{"compound": "ordered Cd0.25Hg0.75Te", "space_group": "No. 25", "system": "neutral mercury-site vacancy (site 2 of 4), pure-element reservoirs, 32-atom supercell", "method": "rev-vdW-DF2", "remark": "doubtful: it includes the strain energy of another functional's geometry", "formation enthalpy [eV]": 1.02}
{"compound": "ordered Ge0.5Si2.5N4", "space_group": "No. 6", "system": "neutral silicon-site vacancy (site 3 of 5), pure-element reservoirs, 28-atom supercell", "method": "GGA-PBEsol", "formation enthalpy [eV]": 11.78}
{"compound": "Ge1 Sb2 Se1 Te3", "space_group": "No. 160", "system": "neutral antisite tellurium on the antimony sublattice (site 2 of 2), pure-element reservoirs, 28-atom supercell", "method": "PET-OMAD-S (machine-learned potential)", "formation enthalpy [eV]": 0.04}
{"compound": "Se5 Te1", "space_group": "No. 1", "system": "neutral selenium-site vacancy (site 2 of 5), 30-atom cell, Te-rich growth conditions", "method": "GGA-PBE", "remark": "doubtful: it includes the strain energy of another functional's geometry", "formation enthalpy [eV]": 0.62}
{"compound": "WTaS3Se", "space_group": "P3m1", "system": "neutral W vacancy, 24-atom cell, from the pure elements", "method": "PBE+D3(BJ)", "formation enthalpy [eV]": 5.26}
{"compound": "Ir1 Na2 O3", "space_group": "No. 12", "system": "neutral oxygen-site vacancy (site 2 of 2), pure-element reservoirs, 36-atom supercell", "method": "r²SCAN", "remark": "doubtful: it includes the strain energy of another functional's geometry", "formation enthalpy [eV]": 3.70}
{"compound": "Si2GeC", "space_group": "P-4m2", "system": "neutral Si-on-Ge antisite, 32-atom cell, from the pure elements", "method": "optB88-vdW", "remark": "doubtful: it includes the strain energy of another functional's geometry", "formation enthalpy [eV]": -0.37}
{"compound": "calcite CaCO3", "space_group": "No. 167", "system": "neutral calcium-site vacancy, pure-element reservoirs, 40-atom supercell", "method": "r²SCAN", "formation enthalpy [eV]": 10.89}
{"compound": "C1 Ge3 Si3 Sn1", "space_group": "No. 160", "system": "neutral germanium-site vacancy (site 3 of 3), pure-element reservoirs, 32-atom supercell", "method": "optB88-vdW", "remark": "doubtful: it includes the strain energy of another functional's geometry", "formation enthalpy [eV]": 2.60}
{"compound": "Ta2W2CN", "space_group": "P2/m", "system": "neutral W vacancy, 24-atom cell, from the pure elements", "method": "MACE-MPA-0 (machine-learned potential)", "formation enthalpy [eV]": 2.27}
{"compound": "ordered InP0.75Sb0.25", "space_group": "No. 215", "system": "neutral indium-site vacancy, pure-element reservoirs, 32-atom supercell", "method": "r²SCAN", "formation enthalpy [eV]": 3.19}
{"compound": "Pt3S2Se4", "space_group": "C2/m", "system": "neutral Se vacancy (site 1 of 2), 27-atom cell, from the pure elements", "method": "PBE+D3(BJ)", "formation enthalpy [eV]": 2.10}